Computed values

r2SCAN meta-GGA run on Mg6IrPt5 (Cmmm) finished: mean Bader charge on magnesium atoms = 1.62 e, mean Bader charge on iridium atoms = -1.71 e, mean Bader charge on platinum atoms = -1.61 e
r2SCAN meta-GGA run on SrMnTa₂N₄ (Cmcm) finished: maximum spin moment within an atomic sphere = 2.60 Bohr magnetons